Computed values

compound; symmetry; method; volume [Å³/atom]
Sr2Ca2InSb; P21/m; r2SCAN+rVV10; 34.8
BiCdO2I; P21/m; DFT-HSE06; 23.5